HgCd3S4 (P-43m), Hg on Cd's site by DD-RSH-CAM (remark: further charges may be stable) → (+2/0) level relative to the valence band maximum 0.32 eV, (+2/0) level's depth below the conduction band minimum 1.79 eV
Bi2Si3O9 (P6_3/m), Bi_i by DFT-HSE06 (remark: further charges may be stable) → (−1/−2) level relative to the valence band maximum 4.72 eV, (−1/−2) level's depth below the conduction band minimum 0.37 eV
Bi6SiTe10 (R-3m), Vac_Te, site 6c at 0 0 0.18 by r2SCAN+rVV10 with HSE06 band edges (remark: further charges may be stable; By its imaginary polar vibration the perfect crystal would distort at 0 K, and these numbers are for the undistorted form) → (+2/+1) level relative to the valence band maximum 0.19 eV, (+2/+1) level's depth below the conduction band minimum 0.72 eV, (+1/0) level relative to the valence band maximum 0.21 eV, (+1/0) level's depth below the conduction band minimum 0.70 eV, (0/−2) level relative to the valence band maximum 0.75 eV, (0/−2) level's depth below the conduction band minimum 0.16 eV
AgCuCdSiSe4 (I-4), P_Si by DFT-HSE06 → (+1/0) level relative to the valence band maximum 1.25 eV, (+1/0) level's depth below the conduction band minimum 0.12 eV